First-principles data

Task: estimate the scalar-relativistic Hartree-Fock result for the isolated neutral Tc–Ru diatomic system (lowest state found, impact parameter b = 0, vs. Ecm) (remark: not checked against measurements).
Answer: distance of closest approach (at 10 eV) 1.621 Å, distance of closest approach (at 30 eV) 1.366 Å, distance of closest approach (at 100 eV) 1.123 Å, distance of closest approach (at 300 eV) 0.908 Å, distance of closest approach (at 1000 eV) 0.684 Å and distance of closest approach (at 3000 eV) 0.4848 Å

Q: What does RPBE//rev-vdW-DF2 give for the conversion of adsorbed CHC(O)CHCO and adsorbed oxygen into adsorbed CC(O)CHCO and adsorbed OH on Ru(101̄1)?
A: The activation barrier from the separately adsorbed reactants is 1.62 eV.

Task: estimate the ωB97M-V/SMD//B3LYP-D4 result for Si-F scission by OH⁻ (aq., SiH₂(SiH₃)-F cluster for post-halogen-etch Si) (associative attack at 1 molar etchant, with 3 more water molecules included explicitly) (remark: this method missed its lab check; no saddle was found, so a constrained structure stands in for it).
Answer: electronic energy of the first transition state relative to the separated reactants (Si-O forms and H transfer) -20.7 kJ/mol

Q: What does rev-vdW-DF2 give for the surface reaction CCHCH(O)CH₂CC_ads → CCCH₂CH(O)CC_ads + H_ads on single-crystal W(110)?
A: The C-H distance in the transition state (breaking bond) is 1.55 Å, the magnitude of the transition state's imaginary frequency (rigid slab) is 858 cm-1, the net Bader charge on the adsorbate in the transition state is -3.07 e and the zero-point correction to the forward barrier is -0.15 eV.

Q: What does transition-state theory on rev-vdW-DF2//r2SCAN+rVV10 give for the reaction O-H* + Ru(EtCp)2 → O-Ru(EtCp)* + EtCpH (Ru(EtCp)2 = bis(ethylcyclopentadienyl)ruthenium) at a full inhibitor layer of trimethoxy(propyl)silane (bound by Si(nPr)(OMe)3 + H* → SiC5H13O2* + CH4O; 2.5 per nm²) on amorphous HfO2 with 6.7 OH per nm² (1.19 nm² cell, gas at 10 Pa) (remark: not checked against measurements; from a constrained structure, not a true saddle; one patch of a glass that a learned potential made; with estimated vibrations)?
A: The Arrhenius activation energy of the reaction from the adsorbed state (250 °C) is 4.59 eV, the log10 of the rate constant of the reaction from the adsorbed state in s⁻¹ (250 °C) is -31.8 and the log10 of the reaction probability per collision (250 °C) is -45.0.

Task: estimate the transition-state theory with Eckart tunneling on ωB97M-V//ωB97X-D3(BJ) result for the ligand-exchange pathway from GeH₄ + SiH₂Cl₂ to GeH₃Cl + SiH₃Cl in the gas phase (remark: not checked against measurements).
Answer: log10 of the rate constant in cm³ molecule⁻¹ s⁻¹ (100 °C, high-pressure limit) -39.1, log10 of the rate constant in cm³ molecule⁻¹ s⁻¹ (200 °C, high-pressure limit) -33.5, log10 of the rate constant in cm³ molecule⁻¹ s⁻¹ (300 °C, high-pressure limit) -29.7 and log10 of the rate constant in cm³ molecule⁻¹ s⁻¹ (400 °C, high-pressure limit) -27.1

Q: What does r2SCAN-D4//PBE0-D3(BJ) give for the gas-phase reaction AlH3(NEtMe2) + H2O → AlH2(OH)(NEtMe2) + H2 (remark: not checked against measurements)?
A: The reaction enthalpy at 298 K is -126.4 kJ/mol.

Q: What does PBEsol give for the [11̄0] symmetric tilt grain boundary Σ67(337) in FCC Au (remark: the same calculation in r2SCAN missed its lab check; a lower structure may exist; may depend on the cell's size)?
A: The grain boundary energy is 0.368 J/m².

Task: estimate the PBE0-D3(BJ)/SMD//B3LYP-D4 result for the aqueous cleavage of the Si-Si bond of Si(AsH2)(SiH3)(OH)-SiH3 (a cluster model of silicon with arsenic) by water (pure water, 3 explicit water molecules added, direct reaction, no adduct formed) (remark: this method missed its lab check).
Answer: Gibbs energy of the reactant complex relative to the separated reactants (25 °C) 7.4 kJ/mol, Gibbs energy of the first transition state relative to the separated reactants (Si-O forms, Si-Si breaks and H transfer, 25 °C) 107.6 kJ/mol, Gibbs energy of the intermediate relative to the separated reactants (with the bond broken and a new group on the center, 25 °C) 91.4 kJ/mol and Gibbs energy of the product complex relative to the separated reactants (25 °C) -60.1 kJ/mol

Q: What does HSE06 ΔSCF on r2SCAN geometries give for an O atom (neighbours Zn at 1.91 Å (which has 4 O), Zn at 1.95 Å (3 O), Zn at 2.05 Å (4 O), In at 2.23 Å (5 O); 2.68 Å from the defect) at an O vacancy (charge 0; the missing O was bonded to 2 In, 1 Ga and 1 Zn; nearest metals Ga at 1.6 Å, In at 1.9 Å, Zn at 2.0 Å, In at 2.3 Å and In at 3.6 Å) in amorphous InGaZnO4 (cooled at 270 K/ps) (remark: not checked against measurements; a learned potential made the glass)?
A: The core-level O 1s binding-energy shift (relative to its element's mean in the defect-free film) is 0.33 eV.

Task: estimate the one-shot HSE06 on r2SCAN+rVV10 orbitals and geometries result for a free-standing (101) film of 8 cation layers cut from polar orthorhombic (Pca21) ZrO2 (polar axis c, with 1 HCl taken up on each face per 37 Å² cell, faces named by its polarization as cut) (remark: not checked against measurements; the film left that phase as it relaxed, and what it became depends on the search; sensitive to the arrangement of H; the k-mesh can miss a band edge).
Answer: ionisation energy (polarization's positive face) 8.52 eV, ionisation energy (polarization's negative face) 7.73 eV, electron affinity (polarization's positive face) 3.14 eV, electron affinity (polarization's negative face) 2.34 eV and theoretical band gap (counting any surface states) 5.38 eV

Q: What does rev-vdW-DF2 give for HF adsorbed on Al/Rh-terminated RhAl(110)?
A: The F-H bond length within the adsorbate is 0.95 Å.

Task: estimate the RPBE//rev-vdW-DF2 result for a COH adsorbate on γ-phase TiAl(110) with Al termination (remark: the same calculation in rev-vdW-DF2 missed its lab check).
Answer: formation energy (against CH4(g), H2O(g) and H2(g)) 2.20 eV

Task: estimate the LDA on r2SCAN geometries result for the γ-line for a rigid shift of 1/6[112̄] on the (111) plane of cubic Ge [Fd3̄m, no. 227] (glide set, n = 2×10²⁰ cm⁻³) (remark: not checked against measurements).
Answer: unstable stacking fault energy (relaxed only along the normal) 1572 mJ/m² and fault energy after the whole slip (relaxed only along the normal) 72.3 mJ/m²

Q: What does B2GP-PLYP-D3(BJ)//ωB97X-D3(BJ) give for Cl⁺ fragment ion production via e⁻ + TeOCl → TeO + Cl⁺ + 2e⁻ in the gas phase (remark: not checked against measurements)?
A: The thermochemical threshold energy at 0 K is 15.28 eV.

Q: What does transition-state theory on r2SCAN+rVV10 give for the reaction HfCp(NMe2)3 → C11H22HfN3* + H* (by C-H scission; HfCp(NMe2)3 = (cyclopentadienyl)tris(dimethylamido)hafnium) at a full inhibitor layer of CF3COOH (bound by CF3COOH → C2O2F3* + ½ H2; 6.1 per nm²) on clean Cu(111) (A = 1.48 nm², P = 10 Pa) (remark: not checked against measurements; a higher saddle may lie on the way; a surface atom is drawn up, over an unknown barrier; an unconfirmed saddle; the adsorbed precursor is ionized, so this holds only at about one per cell; the inhibitors move aside, over an unknown barrier; with estimated vibrations)?
A: The Arrhenius activation energy of the reaction from the adsorbed state (250 °C) is 2.79 eV, the log10 of the prefactor of the reaction from the adsorbed state in s⁻¹ (250 °C) is 12.7 and the log10 of the rate constant of the reaction from the adsorbed state in s⁻¹ (250 °C) is -14.1.

Task: estimate the r2SCAN with HSE06 band edges result for P_O in wurtzite BeO (at the chemical-potential limit giving the lowest formation energy, Δμ(P) = -0.48 eV, Δμ(O) = -5.72 eV (elemental references)) (remark: an unsure finite-size correction; not checked against measurements).
Answer: formation energy with Fermi level at valence band top (charge +5) -7.29 eV, formation energy with Fermi level at valence band top (charge +4) -4.10 eV and formation energy with Fermi level at valence band top (charge +3) -2.13 eV

Q: What does r2SCAN on HSE06 geometries give for interstitial Fe in alpha-Al2O3 [R-3c] (charge 0, spin 1, about S6 symmetry, nucleus: O with 4 Al at 1.86 to 1.98 Å, 4.65 Å from the atom with the most spin, mean of 6 alike) (remark: in a test radical the isotropic part was over 25% off the all-electron value)?
A: The isotropic ¹⁷O hyperfine coupling a is -1.16 MHz and the axial ¹⁷O hyperfine coupling b (A∥ = a + 2b) is -0.17 MHz.

Task: estimate the r2SCAN with semicore states result for an In atom (bonded to 6 O at 2.03 to 2.38 Å) in amorphous In-Ga-Zn-O (In:Ga:Zn = 3:2:1) (sample 2, generated by quenching, no defect introduced) (remark: such values missed their lab check, which had only other elements; a learned potential made the glass; the sign means little, as η is near 1).
Answer: quadrupole coupling C_Q of ¹¹⁵In -282 MHz

Task: estimate the r2SCAN+rVV10 result for layered hexagonal GaN with Ge donors on 18.8% of the cation sublattice and compensating metal-site vacancies on 6.25% of it, flat layers imposed (σ = 0, single SQS configuration, Ga₃₆Ge₉N₄₈).
Answer: mean Bader charge of Ga 1.71 e, mean Bader charge of Ge 2.11 e and mean Bader charge of N -1.68 e

Task: estimate the TASK result for O-vacancy defect near the interface of an amorphous ZrO₂ film on amorphous Al₂O₃ (site with 3 Al and 1 Zr neighbors in amorphous Al₂O₃, 2.0 Å away from interface 2) (remark: one site in one model; includes a wider rearrangement of the stack; not converged with the cell's size; a lower structure may be missing; the same calculation in HSE06 missed its lab check).
Answer: transition level above valence band of amorphous ZrO2 (+2/0) 3.73 eV

Task: estimate the r2SCAN-D4/SMD//B3LYP-D4 result for aqueous Y-O scission with HCl as the etching species (Y(OH)F(H₂O)-OY(OH)₂(H₂O) cluster for Y₂O₃) (reactants plus 3 explicit H2O, preformed etchant complex conc. 1 M, incoming group attaches to the metal first) (remark: this method missed its lab check; includes the metal's uptake of water; the metal may hold too few waters; forms with a further bridge, which can be much lower, were left out).
Answer: Gibbs energy of the reactant complex relative to the separated reactants (25 °C) -114.5 kJ/mol, Gibbs energy of the first transition state relative to the separated reactants (Y-Cl forms, 25 °C) -97.5 kJ/mol, Gibbs energy of the intermediate relative to the separated reactants (with the bond whole and a new group other than water on the metal, 25 °C) -130.9 kJ/mol, Gibbs energy of the second transition state relative to the separated reactants (Y-O breaks, 25 °C) -89.2 kJ/mol and Gibbs energy of the product complex relative to the separated reactants (25 °C) -95.6 kJ/mol

Task: estimate the r2SCAN+rVV10//rev-vdW-DF2 result for adsorbed SiI₃CH₃ on Si-terminated C54-TiSi₂(111) (remark: the same calculation in rev-vdW-DF2 missed its lab check on binding energies).
Answer: harmonic free energy of adsorption at 10 Pa (200 °C) 0.69 eV, harmonic free energy of adsorption at 10 Pa (300 °C) 0.95 eV and harmonic free energy of adsorption at 10 Pa (400 °C) 1.22 eV

Q: What does harmonic transition-state theory on RPBE//rev-vdW-DF2 give for Al(CH₃CH(CH₂)CH₃)(Cp)* → Al(Cp)* + CH₃CH(CH₂)CH₃* on Al/Ni-terminated NiAl(110)?
A: The log10 of the forward rate constant in s⁻¹ (200 °C) is 7.4, the log10 of the forward rate constant in s⁻¹ (300 °C) is 8.2, the log10 of the forward rate constant in s⁻¹ (400 °C) is 8.8 and the log10 of the backward rate constant in s⁻¹ (300 °C, per site at unit coverages) is 6.4.